{"formula": "monoclinic WTi3Mo2C6 (tungsten titanium molybdenum carbide)", "sg": "C2/m", "case": "(110) slab, 8.6 Å thin film", "xc": "r2SCAN+SOC", "workfunction [eV]": 3.9}
{"formula": "tetragonal Ca-Mg compound Ca4Mg (110) surface", "sg": "I4/m", "case": "13.6 Å thin film", "xc": "LDA", "workfunction [eV]": 2.9}
{"formula": "CaRuCuSi2 (calcium ruthenium copper silicide)", "case": "(100) surface slab, thickness: approx. 8 Å", "xc": "r2SCAN", "workfunction [eV]": 4.0}
{"formula": "monoclinic AgBi2F8 (silver bismuth fluoride)", "sg": "C2/m", "case": "(110) slab, 3.5 Å thin film", "xc": "r2SCAN", "workfunction [eV]": 6.7}
{"formula": "IrCo4Pt", "sg": "P-3m1", "case": "(10-10) surface, 6.8 Å film", "xc": "r2SCAN", "workfunction [eV]": 4.9}
{"formula": "La-Sc-Al compound LaSc2Al3", "case": "(110) surface slab, film thickness ~12 Å, plane indexed on the ordered lattice", "xc": "SCAN+rVV10", "workfunction [eV]": 3.5}
{"formula": "cubic Ru-Co-Al compound RuCo2Al (110) surface", "sg": "Fm-3m", "case": "6.1 Å thin film", "xc": "PBEsol", "workfunction [eV]": 4.9}
{"formula": "tetragonal MgMnCu2S4 (magnesium manganese copper sulfide)", "sg": "I-42m", "case": "(100) slab, 10.6 Å thin film", "xc": "LDA", "workfunction [eV]": 5.3}
{"formula": "tetragonal MgLaIrGe2 (magnesium lanthanum iridium germanide)", "sg": "I-4m2", "case": "(100) slab, 10.4 Å thin film", "xc": "optB86b-vdW", "workfunction [eV]": 3.8}
{"formula": "hexagonal Mg-Zn compound Mg4Zn3 (0001) surface", "sg": "P63/m", "case": "9.2 Å thin film", "xc": "MVS", "workfunction [eV]": 3.9}
{"formula": "tetragonal Ti-Ag compound TiAg4 (100) surface", "sg": "I4/m", "case": "16.1 Å thin film", "xc": "r2SCAN", "workfunction [eV]": 4.3}
{"formula": "Nb3W2Mo", "sg": "P4mm", "case": "(110) surface, 4.5 Å film", "xc": "r2SCAN", "workfunction [eV]": 4.5}
{"formula": "hexagonal La-Ir-Ni-Sn compound La3IrNi2Sn3 (10-10) surface", "sg": "P-62m", "case": "19.2 Å thin film", "xc": "PBEsol", "workfunction [eV]": 2.8}
{"formula": "tetragonal ScHfN2 (scandium hafnium nitride)", "sg": "P4/mmm", "case": "(110) slab, 9.0 Å thin film", "xc": "r2SCAN+D3(BJ)+SOC", "remark": "doubtful", "workfunction [eV]": 1.9}
{"formula": "Ag-Al compound Ag6Al", "case": "(101) surface slab, t_film ≈ 9 Å, surface ∥ parent {771}_cubic, outermost Ag → Zn", "xc": "r2SCAN", "workfunction [eV]": 4.1}
{"formula": "monoclinic La-Ir compound La5Ir2 (001) surface", "sg": "C2/c", "case": "3.6 Å thin film", "xc": "PBEsol", "workfunction [eV]": 2.6}
{"formula": "Au3Sn2Sb (gold tin antimonide)", "case": "(110) surface slab, roughly 13 angstroms thick, using the ordered phase's crystallographic axes, outermost tin atoms replaced by indium", "xc": "MS-B86bl", "workfunction [eV]": 4.1}
{"formula": "tetragonal Zr4NbN4 (zirconium niobium nitride)", "sg": "I4/m", "case": "(100) slab, 10.6 Å thin film", "xc": "vdW-DF3-opt1", "workfunction [eV]": 2.8}
{"formula": "Sc2Pd2Sn", "sg": "R-3m", "case": "(0001) surface, 9.8 Å film", "xc": "PBEsol", "workfunction [eV]": 3.0}
{"formula": "MnS2", "case": "sheet", "xc": "PBEsol+SOC", "workfunction [eV]": 5.8}
{"formula": "monoclinic Ag-Al compound Ag4Al7 (001) surface", "sg": "C2/m", "case": "13.1 Å thin film", "xc": "r2SCAN", "workfunction [eV]": 4.3}
{"formula": "tetragonal La-Sc-Rh compound LaSc5Rh4 (101) surface", "sg": "P4/mmm", "case": "12.6 Å thin film", "xc": "PBEsol", "workfunction [eV]": 3.6}
{"formula": "tetragonal Fe-Co compound FeCo4 (101) surface", "sg": "I4/m", "case": "7.6 Å thin film", "xc": "PBEsol", "workfunction [eV]": 4.6}
{"formula": "ZrReS4", "case": "neutral Re-on-Zr antisite in a sheet, 36-atom cell", "xc": "r2SCAN+SOC", "workfunction [eV]": 5.7}
{"formula": "orthorhombic Ni2SnSb (nickel tin antimonide)", "sg": "Pmmn", "case": "(100) slab, 11.9 Å thin film", "xc": "r2SCAN+rVV10", "workfunction [eV]": 4.7}
{"formula": "LiZrSe2 (lithium zirconium selenide)", "case": "(11-20) surface slab, thickness: approx. 11 Å", "xc": "MGGAC", "workfunction [eV]": 4.3}
{"formula": "tetragonal Mg-Pd-Al compound MgPd5Al4 (110) surface", "sg": "P4/mmm", "case": "8.6 Å thin film", "xc": "PBEsol", "workfunction [eV]": 4.6}
{"formula": "PdAg3", "sg": "Pmmn", "case": "(100) surface, 4.7 Å film", "xc": "TASK", "workfunction [eV]": 4.3}
{"formula": "AgInBi", "sg": "F-43m", "case": "(110) surface, 9.6 Å film", "xc": "r2SCAN+SOC", "workfunction [eV]": 4.1}
{"formula": "Co-Ni compound Co5Ni2", "case": "(001) surface slab, t_film ≈ 11 Å, surface ∥ parent {210}_cubic, outermost Co → Fe", "xc": "r2SCAN", "workfunction [eV]": 4.0}
{"formula": "orthorhombic Ta-Nb-Mo compound TaNb5Mo6 (001) surface", "sg": "Immm", "case": "6.8 Å thin film", "xc": "vdW-DF3-opt1", "workfunction [eV]": 4.8}
{"formula": "rhombohedral La2AuAl6Ge4 (lanthanum gold aluminum germanide)", "sg": "R-3m", "case": "(10-11) slab, 11.0 Å thin film", "xc": "r2SCAN+SOC", "workfunction [eV]": 3.5}